Simulation summary

## Nb8V2Ge7 [P-31m]
DFT-PBE results
unit cell dimension a: 7.789 Å
c-axis lattice parameter: 5.310 Å

## ZrTi3Si3Ge [Pm], -3% biaxial strain in the (001) plane
DFT-PBEsol results
unit cell dimension a: 4.939 Å
cell length b: 3.531 Å
c-axis lattice parameter: 7.305 Å
ρ_calc: 5.407 g/cc
average nearest-neighbour interatomic distance: 2.464 Å
shortest center-to-vertex distance in the Zr coordination polyhedron: 2.569 Å

## HfS2Se2Ti, freestanding sheet, uniaxial Δa/a_0 = +1%, with a the shortest lattice vector
DFT (r2SCAN) results
unit cell dimension a: 3.646 Å
cell length b: 6.225 Å
average nearest-neighbour interatomic distance: 2.506 Å
out-of-plane distance between the outermost atoms: 2.968 Å
shortest center-to-vertex distance in the S coordination polyhedron: 2.454 Å
longest S–neighbour distance in the first coordination sphere: 2.512 Å

## W3MoO12 [I4mm]
DFT-PBEsol results
unit cell dimension a: 7.524 Å
c-axis lattice parameter: 7.877 Å
ρ_calc: 6.252 g/cc
average nearest-neighbour interatomic distance: 1.826 Å
shortest center-to-vertex distance in the Mo coordination polyhedron: 1.734 Å
longest Mo–neighbour distance in the first coordination sphere: 1.893 Å